Simulation summary

1. Mg2Zn5S7 [#160], V_Zn^{×} (site 1 of 5), 42-atom cell: PBEsol (remark: doubtful: the moment doesn't fit the electron count, so bands are partly filled on this k-mesh) net spin magnetization integrated over the cell 0.888 μ_B, largest on-site spin moment 0.130 μ_B
2. SrAgCrSe3 [#11], Br_Se (next to 3 Ag and 1 Cr), 8.33% Br: r2SCAN net spin magnetization integrated over the cell 13 μ_B, largest on-site spin moment 3.591 μ_B
3. Ba2MnO3 [#15], S_O (site 2 of 4), 1 in 12: MGGAC (remark: not the ground state) net spin magnetization integrated over the cell 20 μ_B, largest on-site spin moment 4.398 μ_B
4. Al6C3N2 [#166], W_Al (next to 1 N), 1 in 24: r²SCAN+rVV10 (remark: doubtful) net spin magnetization integrated over the cell 0.232 μ_B, largest on-site spin moment 0.051 μ_B